Calculated properties

DFT-r2SCAN gives zirconium iridium phosphide (Zr₆IrP₂) (No. 189) a ρ × λ (worst axis) of 21.0 ×10⁻¹⁶ Ω m². DFT-r2SCAN predicts that intermetallic PtAgAu₄ (No. 65) has a ρ × λ (worst axis) of 14.1 ×10⁻¹⁶ Ω m². DFT-r2SCAN gives intermetallic Zr₂Pd₂Ga₃ (No. 12) a ρ × λ (worst axis) of 28.0 ×10⁻¹⁶ Ω m². DFT-r2SCAN gives tantalum gallium boride (Ta₅Ga₃B) (No. 193) a ρ × λ (worst axis) of 34.8 ×10⁻¹⁶ Ω m². DFT-r2SCAN predicts that intermetallic La₃Mg₂Pt₃In (No. 38) has a ρ × λ (worst axis) of 34.5 ×10⁻¹⁶ Ω m². DFT-r2SCAN predicts that intermetallic Co₃GaAl₂ (No. 123) has a ρ × λ (worst axis) of 26.3 ×10⁻¹⁶ Ω m². DFT-r2SCAN gives intermetallic Ti₂NiCu₃ (No. 70) a ρ × λ (worst axis) of 46.2 ×10⁻¹⁶ Ω m². DFT-r2SCAN gives intermetallic Mg₂Rh₂Ga (No. 127) a ρ × λ (worst axis) of 39.9 ×10⁻¹⁶ Ω m². DFT-r2SCAN gives MnRhPdSn (I-4m2) a ρ × λ (worst axis) of 36.0 ×10⁻¹⁶ Ω m². r²SCAN+rVV10 predicts that TaPtTe2 (P21/c) has a ρ × λ (worst axis) of 50.2 ×10⁻¹⁶ Ω m². DFT-r2SCAN predicts that CoRhIr (P3m1) has a ρ × λ (worst axis) of 11.9 ×10⁻¹⁶ Ω m². DFT-r2SCAN gives intermetallic Zr₃NbPd₂ (No. 123) a ρ × λ (worst axis) of 17.2 ×10⁻¹⁶ Ω m² and a transport spin polarization Pt of -6 %. DFT-r2SCAN gives lanthanum magnesium iron carbide (La₂MgFeC) (No. 123) a ρ × λ (worst axis) of 32.7 ×10⁻¹⁶ Ω m². DFT-r2SCAN predicts that ThCr2Si2-type SrCo₂P₂ has a ρ × λ (worst axis) of 30.2 ×10⁻¹⁶ Ω m² and a transport spin polarization Pt of 29 %. r²SCAN+rVV10 predicts that calcium palladium antimonide (CaPdSb₂) (No. 63) has a ρ × λ (worst axis) of 44.8 ×10⁻¹⁶ Ω m². DFT-r2SCAN gives intermetallic HfTiIr (No. 74) a ρ × λ (worst axis) of 19.6 ×10⁻¹⁶ Ω m². DFT-r2SCAN predicts that intermetallic Y₃Pt₄Zn₂ (No. 12) has a ρ × λ (worst axis) of 23.3 ×10⁻¹⁶ Ω m². DFT-r2SCAN gives Fe4Pd3Pt2 (C2/m) a ρ × λ (worst axis) of 13.6 ×10⁻¹⁶ Ω m² and a transport spin polarization Pt of 62 %. DFT-r2SCAN gives intermetallic Mg₃Zn₂Sn (No. 123) a ρ × λ (worst axis) of 10.3 ×10⁻¹⁶ Ω m². DFT-r2SCAN gives Au4InGaBi2 (P2/m) a ρ × λ (worst axis) of 11.4 ×10⁻¹⁶ Ω m². DFT-r2SCAN predicts that Rh5Ge7 (I4mm) has a ρ × λ (worst axis) of 23.4 ×10⁻¹⁶ Ω m². DFT-r2SCAN predicts that intermetallic Ag₃GaAl₃ (No. 176) has a ρ × λ (worst axis) of 15.1 ×10⁻¹⁶ Ω m². DFT-r2SCAN predicts that intermetallic Mg₃Zr₂Ti₂ (No. 65) has a ρ × λ (worst axis) of 50.5 ×10⁻¹⁶ Ω m². DFT-r2SCAN gives intermetallic Fe₃Pt₅ (No. 15) a ρ × λ (worst axis) of 23.9 ×10⁻¹⁶ Ω m² and a transport spin polarization Pt of 67 %. DFT-r2SCAN predicts that vanadium monoarsenide (VAs) (No. 63) has a ρ × λ (worst axis) of 47.9 ×10⁻¹⁶ Ω m². DFT-r2SCAN predicts that Y₆CN₂S₃ (No. 12) has a ρ × λ (worst axis) of 25.7 ×10⁻¹⁶ Ω m². DFT-r2SCAN gives intermetallic Sc₁₁Co₄Al₉ (No. 65) a ρ × λ (worst axis) of 109 ×10⁻¹⁶ Ω m². DFT-r2SCAN gives rhombohedral Pr₂Ni₇ a ρ × λ (worst axis) of 28.6 ×10⁻¹⁶ Ω m² and a transport spin polarization Pt of 3 %. DFT-r2SCAN gives intermetallic MgIn₁₂Sn₃ (No. 123) a ρ × λ (worst axis) of 13.3 ×10⁻¹⁶ Ω m². r²SCAN+rVV10 gives AuGe5Te4 (Cm) a ρ × λ (worst axis) of 39.1 ×10⁻¹⁶ Ω m². DFT-r2SCAN predicts that intermetallic Mg₂CrPt₉ (No. 123) has a ρ × λ (worst axis) of 13.9 ×10⁻¹⁶ Ω m². DFT-r2SCAN gives intermetallic CoNiZn₆ (No. 139) a ρ × λ (worst axis) of 13.3 ×10⁻¹⁶ Ω m².